- monoclinic Al2S3 in No. 9: GGA-PBEsol hole mass (harmonic mean over directions) 1.387 m_e
- hexagonal Ta2NbC3 in No. 189: PET-OMat-S (machine-learned potential) formation energy -0.20 eV/atom